Crystal, Space group, Case, Functional, Remark, Result
Ga2Al2N3P, #35, "neutral P on the N site (site 2 of 2), supercell size: 32 atoms, reference: pure elements", GGA-PBEsol, -, defect formation enthalpy ΔH_f 1.30 eV
PdAu6, #123, "substitutional Cd on the Au site (10-fold site), substituted fraction x = 1/24", HSE, -, N(E) within ~0.4 eV of E_F 0.230 states/eV per atom
ZnSnO3, Pnc2, "(010) surface, 15.6 Å film", rigid-ion Morse (force field), -, specific surface energy 1.56 J m-2
CoPdSb2, #164, -, PBEsol+DMFT, -, largest lasting magnetic moment of any d shell in the paramagnetic regime 0.200 μB; largest unscreened (instantaneous) d-shell local moment 1.358 μB; ratio of the quasiparticle effective mass to the band mass 1.277
MgCd3Hg2Te6, #1, "substitutional P on the Te site (site 1 of 6), substituted fraction x = 1/12", GGA-PBEsol, -, substitution energy E_sub 1.42 eV
BiTe2, C2/m, -, r2SCAN+rVV10, -, cell volume per atom 35.1 Å³/atom
BaSrCuGe, -, "(11-20) film, about 9 Å thick (on the ordered crystal's own axes), with La for the outermost Ba", HSE, doubtful, electron work function 2.95 eV
MoSSe, #59, "2D form, N = 2 layers", r2SCAN+D3(BJ)-ATM, -, theoretical smallest valence-to-conduction band gap at the same k-point 1.558 eV
RbNa2Au3Bi2, #166, "neutral Rb vacancy, supercell size: 32 atoms, reference: pure elements", MACE-MPA-0 (machine-learned potential), -, defect formation enthalpy ΔH_f 1.41 eV
TiVN, #14, -, MS-B86bl, doubtful: it includes the strain energy of another functional's geometry, heat of formation -1.06 eV per atom
Ta9Co2S6, P-62m, "Fe substituting for Co, 1 in 4", r²SCAN, -, unit-cell edge length a 10.24 angstrom; lattice constant c 3.333 angstrom; avg. dopant–NN distance (6 neighbors) 2.460 angstrom; volumetric strain based on volume per atom 0.125 %
Sb6S4Se2Te3, #8, -, HSE06+D3(BJ), -, electron effective mass 0.19 m0
barium titanate (BaTiO3), #15, "(110)-oriented surface, thickness t = 15.1 Å", HSE, -, IP 6.42 eV
YAuO, #129, "substitutional Zr on the Y site, substituted fraction x = 1/8", N12, -, substitution energy E_sub 0.67 eV
CrZnSF5, #1, "neutral interstitial O, 32-atom supercell", r2SCAN-L, -, theoretical widest band gap in the vicinity of the Fermi level 1.075 eV; theoretical HOMO-LUMO gap 1.075 eV
chalcopyrite cadmium tin phosphide, #122, "substitutional Co on the Cd site, substituted fraction x = 1/8", HSE, -, unit-cell edge length a 5.894 angstrom; lattice constant c 11.54 angstrom; avg. dopant–NN distance (4 neighbors) 2.410 angstrom; volumetric strain based on volume per atom -1.685 %
TiAl5, #12, -, HSE, -, theoretical band gap 0.00 eV
LaY3Si4, #8, -, r²SCAN, -, Debye temperature derived from elastic moduli 408.3 K
thallium hexafluorogermanate (Tl2GeF6), #225, -, GGA-PBEsol, -, static ε_r 16.5
Ti5Ru2C3, #166, "neutral interstitial B, 40-atom supercell", r²SCAN, -, maximum atomic displacement in the host lattice 0.238 angstrom
LaRhIn2(001) slab, #63, thickness t = 7.9 Å, r²SCAN, -, specific surface energy 1.17 J m-2
K2BC3N3(010) slab, #43, thickness t = 13.3 Å, DFT-LDA, -, electron affinity (EA) 1.63 eV
VCr, Fd-3m, -, r2SCAN+rVV10, -, N(E) within ~0.2 eV of E_F 0.941 states/eV per atom; ⟨v_F⟩ 4.500 10⁵ m/s
Li2IrSi3, P63/mmc, "(10-10) surface, 8.6 Å film", HSE12, -, N(E) within ~0.2 eV of E_F 0.141 states/eV per atom